| Crystal | Symmetry | Case | Theory | avg. NN distance r_NN [Å] | Film thickness (nucleus to nucleus) [Å] | Minimum nearest-neighbour distance [Å] |
|---|---|---|---|---|---|---|
| ScZn3(0001) surface | P6_3/mmc | 8.6 Å film | PBEsol | 2.682 | 6.566 | 2.613 |
| BrO3Rb(11-20) surface | R3m | 12.3 Å film | r2SCAN | 1.919 | 11.45 | 1.653 |